DFT results

## LuTbFe4 (F-43m, #216)
PBE results
net moment: 0.11 μB per atom

## Ge2Y2Te5 (P-3m1, #164)
PET-OMat-S (machine-learned potential) results
elastic constant C44: 17.98 GPa

## B1 AlN
PBEsol results
shear modulus (Hill average): 228.4 GPa
Young's modulus (Hill average): 531.6 GPa
elastic constant C12: 167.2 GPa
elastic constant C44: 310.9 GPa
Poisson's ratio (Hill average): 0.164
expt.: AlN (P63mc): shear modulus = 127 GPa (ceramic, hot pressed, 1% porosity), Poisson's ratio = 0.238 (ceramic); AlN (hexagonal, P63mc): Young's modulus = 310 GPa

## ZrVC2 (P4/mmm, #123), -1.5% equibiaxial strain in (001)
PET-OMat-S (machine-learned potential) results
volume: 10.9 Å³ per atom

## Ag2InVO5 (P4mm, #99)
PET-OMAD-S (machine-learned potential) results
volume: 13.1 Å³ per atom

## Cu2AgF3 (P-3m1, #164)
PBEsol results
energy of formation: -0.84 eV per atom

## TiHfCN (Cm, #8)
PBEsol results
lattice constant a: 13.67 Å
lattice constant b: 3.116 Å
lattice constant c: 6.224 Å
density: 9.742 g/cm³
mean distance to the nearest neighbour: 2.167 Å
β of the conventional cell: 103.2 °

## HfWTa2Si4 (Pm, #6)
LAK results
density of states within about 0.2 eV of the Fermi level: 0.409 states/eV per atom